Simulation summary

* a 2-atom Mo cluster on fluorinated α-Al2O3(0001), with 15.3 bridging F per nm², unreacted with the surface: HSE06+D3(BJ)//r²SCAN+rVV10 (remark: the same calculation in r2SCAN+rVV10 missed its lab check) energy of the heaped or upright form less the flat-lying form 0.03 eV
* 6-atom Al cluster on the TiN(111) surface terminated with a monolayer of O substituting for the next N layer, non-reacted adsorption configuration: PBEsol (remark: the same calculation in r2SCAN+rVV10 missed its lab check; a larger cell may hold a lower, longer shape; an idealized termination; the flat form isn't level) energy of the heaped or upright form less the flat-lying form 0.07 eV